Computed values

amorphous In-Ga-Zn-O (In:Ga:Zn = 1:3:2), O atom (bonded to 1 In, 1 Ga and 2 Zn; 3.76 Å from the defect) at interstitial H (charge -1; as H on metal; nearest metals Zn at 1.8 Å, In at 1.9 Å, Ga at 2.7 Å, In at 3.2 Å and Ga at 3.2 Å) by r2SCAN (remark: not checked against measurements; a learned potential made the glass; usually not the lowest form at this charge; without the cell's charged background, about 0.2 eV higher per unit of positive charge; with the core hole its sign may differ) -> initial-state O 1s binding-energy shift (relative to its element's mean in the defect-free film) -0.17 eV, initial-state O 1s binding-energy shift (relative to the same atom without the defect) 0.04 eV
appearance of Cl⁺ from gaseous MgCl(NCO) under electron impact (co-products: Mg(NCO) + 2 e⁻) by B2GP-PLYP-D3(BJ)//ωB97X-D3(BJ) (remark: not checked against measurements) -> thermochemical threshold energy at 0 K 17.56 eV
Si (001) (2×1 phase, H-capped elsewhere), band of the umbrella of GeH3 bonded to Ge (2 modes per cell) at the reacting site after the step Ge2H6(g) → GeH3* + GeH3* (at neighbouring atoms of two dimers in one row (bare Ge and bare Ge)), 2.4 nm² surface cell by PBEsol (remark: the product may have lower forms) -> harmonic wavenumber (intensity-weighted mean) 740 cm-1
the reaction Ru(acac)2(CO)2(g) → Ru(s) + Hacac(g) + 3 CH2CO(g) + CO(g), Hacac: acetylacetone (enol), acac: acetylacetonate by RPBE//rev-vdW-DF2 (remark: this method missed its lab check, putting depositions too far uphill) -> electronic reaction energy 4.22 eV, reaction free energy with each gas at 1 bar (200 °C) 0.59 eV, reaction free energy with each gas at 1 bar (300 °C) -0.08 eV, reaction free energy with each gas at 1 bar (400 °C) -0.74 eV